Simulation summary

[r²SCAN+rVV10] Ni2P2O7 (space group C2/m): heat of formation = -2.02 eV/atom
[r2SCAN] Pa2OsAs (space group R-3m): compression modulus = 126 GPa
[PBE] TaNbSi (space group P4/mbm): calculated Eg = 0.00 eV
[r²SCAN+U] ordered Ba0.5Ca0.5MnO3 (space group P31c): average volume per atom = 12.1 Å³/atom
[r2SCAN] RbMn2NTe (space group I4mm): maximum local magnetic moment = 3.54 μ_B, saturation magnetisation μ_0M_s = 0.00 T, FM stabilisation energy against the most favourable competing order = -448.4 meV per magnetic atom
[r2SCAN] Sc2BeSi2 (space group P4/mbm): heat of formation = -0.60 eV/atom
[r²SCAN+rVV10] Be3N2 (space group P63/mmc): compression modulus = 224 GPa
[r²SCAN+U] vanadium trioxide (V2O3) (space group P-1): maximum local magnetic moment = 1.44 μ_B, saturation magnetisation μ_0M_s = 0.00 T, FM stabilisation energy against the most favourable competing order = -12.1 meV per magnetic atom; vs expt.: V2O3 (monoclinic, C2/c): ordered moment = 1.25 μB (for V, antiferromagnetic phase)